{"formula": "gas-phase negative ion formation via e⁻ + Ru(O)H2 → RuH2 + O⁻", "xc": "PBE0-D3(BJ)//ωB97X-D3(BJ)", "remark": "not checked against measurements", "thermochemical threshold at 0 K [eV]": 3.57}
{"formula": "gas-phase dissociative ionization e⁻ + Mg(OMe)2 → Mg(OMe) + OCH3⁺ (rearranged) + 2 e⁻", "xc": "PBE0-D3(BJ)//ωB97X-D3(BJ)", "remark": "not checked against measurements", "thermochemical threshold at 0 K [eV]": 11.11}
{"formula": "the gas-phase dissociative ionization e⁻ + SiCl2(NMe2) → SiCl2 + NMe2⁺ + 2 e⁻", "xc": "PBE0-D3(BJ)//ωB97X-D3(BJ)", "remark": "not checked against measurements; a ground state's spin is unsure; the ion is taken intact, though it has a lower isomer", "thermochemical threshold at 0 K [eV]": 11.01}
{"formula": "gas-phase dissociative ionization e⁻ + W(O)Me2 → W(O)Me + CH3⁺ + 2 e⁻", "xc": "CCSD(T)//ωB97X-D3(BJ)", "remark": "not checked against measurements; a ground state's spin is unsure", "thermochemical threshold at 0 K [eV]": 13.02}
{"formula": "gas-phase dissociative electron attachment e⁻ + NHSiMe3 → (CH3)2SiNH⁻ + CH3", "case": "parent molecule: trimethylsilylaminyl radical", "xc": "B2GP-PLYP-D3(BJ)//ωB97X-D3(BJ)", "remark": "not checked against measurements", "thermochemical threshold at 0 K [eV]": 1.67}
{"formula": "the gas-phase dissociative ionization e⁻ + ScOBr → ScO + Br⁺ + 2 e⁻", "xc": "CCSD(T)//ωB97X-D3(BJ)", "remark": "not checked against measurements; some of this molecule's thresholds have a large triples correction", "thermochemical threshold at 0 K [eV]": 15.81}
{"formula": "gas-phase dissociative ionization e⁻ + AlMe2(OSiMe3) → AlMe2⁺ + OSiMe3 + 2 e⁻", "xc": "r2SCAN-D4//ωB97X-D3(BJ)", "remark": "not checked against measurements", "thermochemical threshold at 0 K [eV]": 11.86}
{"formula": "gas-phase electron-impact dissociative ionization WO2(NH2)2 + e⁻ → O⁺ + WO(NH2)2 + 2e⁻", "xc": "B2GP-PLYP-D3(BJ)//ωB97X-D3(BJ)", "remark": "not checked against measurements", "thermochemical threshold at 0 K [eV]": 20.97}
{"formula": "polar dissociation of an isolated TaCl3Br molecule to TaCl2Br⁺ and Cl⁻ by electron impact", "xc": "ωB97M-V//ωB97X-D3(BJ)", "remark": "not checked against measurements", "thermochemical threshold at 0 K [eV]": 8.32}
{"formula": "the gas-phase dissociative ionization e⁻ + AlH(OH) → Al(OH) + H⁺ + 2 e⁻", "xc": "r2SCAN-D4//ωB97X-D3(BJ)", "remark": "not checked against measurements", "thermochemical threshold at 0 K [eV]": 15.31}
{"formula": "the gas-phase dissociative electron attachment e⁻ + Ga(C5Me5)Me2 → Ga(C5Me5)Me + CH3⁻", "xc": "B2GP-PLYP-D3(BJ)//ωB97X-D3(BJ)", "remark": "not checked against measurements", "thermochemical threshold at 0 K [eV]": 3.07}
{"formula": "the gas-phase dissociative ionization e⁻ + CH2Br → CH2 + Br⁺ + 2 e⁻", "xc": "PBE0-D3(BJ)//ωB97X-D3(BJ)", "remark": "not checked against measurements", "thermochemical threshold at 0 K [eV]": 15.21}
{"formula": "the gas-phase ion-pair formation e⁻ + ZnMe2(PH3) → ZnMe(PH3)⁺ + CH3⁻ + e⁻", "xc": "PBE0-D3(BJ)//ωB97X-D3(BJ)", "remark": "not checked against measurements", "thermochemical threshold at 0 K [eV]": 8.41}
{"formula": "gas-phase dissociative electron attachment e⁻ + SiH3(dmp) → SiH2(dmp)⁻ + H", "case": "dmp: 3-dimethylaminopropyl", "xc": "r2SCAN-D4//ωB97X-D3(BJ)", "remark": "not checked against measurements", "thermochemical threshold at 0 K [eV]": 2.61}
{"formula": "polar dissociation of an isolated GeCl3(NC4H8) molecule to GeCl2(NC4H8)⁺ and Cl⁻ by electron impact", "case": "ligand: pyrrolidino", "xc": "ωB97M-V//ωB97X-D3(BJ)", "remark": "not checked against measurements", "thermochemical threshold at 0 K [eV]": 7.43}
{"formula": "reaction AlH(NCO)(g) + e⁻ → AlH(g) + NCO⁺(g) + 2e⁻", "xc": "B2GP-PLYP-D3(BJ)//ωB97X-D3(BJ)", "remark": "not checked against measurements", "thermochemical threshold at 0 K [eV]": 15.68}
{"formula": "gas-phase dissociative electron attachment e⁻ + AsCl2(NEt2) → AsCl(NEt2)⁻ + Cl", "xc": "PBE0-D3(BJ)//ωB97X-D3(BJ)", "remark": "not checked against measurements", "thermochemical threshold at 0 K [eV]": 1.99}
{"formula": "gas-phase ion-pair formation e⁻ + AcOMe → CH3C(O)OCH2⁺ + H⁻ + e⁻", "case": "parent molecule: methyl acetate", "xc": "r2SCAN-D4//ωB97X-D3(BJ)", "remark": "not checked against measurements", "thermochemical threshold at 0 K [eV]": 10.63}
{"formula": "gas-phase dissociative ionization e⁻ + Al(OiPr) → Al⁺ + OiPr + 2 e⁻", "xc": "PBE0-D3(BJ)//ωB97X-D3(BJ)", "remark": "not checked against measurements", "thermochemical threshold at 0 K [eV]": 10.96}
{"formula": "gas-phase dissociative ionization e⁻ + CH2NHMe → NHMe + CH2⁺ + 2 e⁻", "case": "parent molecule: methylaminomethyl radical", "xc": "ωB97M-V//ωB97X-D3(BJ)", "remark": "not checked against measurements", "thermochemical threshold at 0 K [eV]": 14.55}
{"formula": "dissociative attachment process e + MoSF3 → S + MoF3⁻ in the gas phase", "xc": "PBE0-D3(BJ)//ωB97X-D3(BJ)", "remark": "not checked against measurements; a ground state's spin is unsure", "thermochemical threshold at 0 K [eV]": 2.59}
{"formula": "gas-phase ion-pair formation e⁻ + HNEt2 → CH3CH2NHCH2CH2⁺ (rearranged) + H⁻ + e⁻", "case": "parent molecule: diethylamine", "xc": "CCSD(T)//ωB97X-D3(BJ)", "remark": "not checked against measurements", "thermochemical threshold at 0 K [eV]": 8.36}
{"formula": "gas-phase dissociative ionization e⁻ + GeMeEt → GeMe⁺ + C2H5 + 2 e⁻", "xc": "CCSD(T)//ωB97X-D3(BJ)", "remark": "not checked against measurements", "thermochemical threshold at 0 K [eV]": 9.60}
{"formula": "gas-phase dissociative ionization e⁻ + AlCpCl → AlCl + Cp⁺ + 2 e⁻", "xc": "ωB97M-V//ωB97X-D3(BJ)", "remark": "not checked against measurements", "thermochemical threshold at 0 K [eV]": 9.77}
{"formula": "gas-phase dissociative electron attachment e⁻ + HfI(NMe2) → HfI + NMe2⁻", "xc": "CCSD(T)//ωB97X-D3(BJ)", "remark": "not checked against measurements", "thermochemical threshold at 0 K [eV]": 3.74}
{"formula": "the gas-phase dissociative ionization e⁻ + InCl2(NMe2) → InCl(NMe2) + Cl⁺ + 2 e⁻", "xc": "CCSD(T)//ωB97X-D3(BJ)", "remark": "not checked against measurements", "thermochemical threshold at 0 K [eV]": 16.65}
{"formula": "gas-phase electron-impact dissociative ionization GeBrI3 + e⁻ → Br⁺ + GeI3 + 2e⁻", "xc": "PBE0-D3(BJ)//ωB97X-D3(BJ)", "remark": "not checked against measurements", "thermochemical threshold at 0 K [eV]": 14.64}
{"formula": "NbF2⁺ + F + 2e⁻ channel in electron ionization of gaseous NbF3", "xc": "PBE0-D3(BJ)//ωB97X-D3(BJ)", "remark": "not checked against measurements; a ground state's spin is unsure", "thermochemical threshold at 0 K [eV]": 13.69}
{"formula": "SbCl(g) + e⁻ → Sb(g) + Cl⁻(g)", "xc": "r2SCAN-D4//ωB97X-D3(BJ)", "remark": "not checked against measurements", "thermochemical threshold at 0 K [eV]": -0.35}
{"formula": "the gas-phase dissociative ionization e⁻ + Co(SiCl3)(CO)2 → Co(SiCl3)(CO)⁺ (rearranged) + CO + 2 e⁻", "xc": "PBE0-D3(BJ)//ωB97X-D3(BJ)", "remark": "not checked against measurements; a ground state's spin is unsure", "thermochemical threshold at 0 K [eV]": 8.55}
{"formula": "gas-phase ion-pair formation e⁻ + CoCl2(PMe3) → CoCl(PMe3)⁺ + Cl⁻ + e⁻", "xc": "r2SCAN-D4//ωB97X-D3(BJ)", "remark": "not checked against measurements", "thermochemical threshold at 0 K [eV]": 7.14}
{"formula": "gas-phase electron-impact dissociative ionization BrF4 + e⁻ → F⁺ + BrF3 + 2e⁻", "xc": "PBE0-D3(BJ)//ωB97X-D3(BJ)", "remark": "not checked against measurements", "thermochemical threshold at 0 K [eV]": 18.68}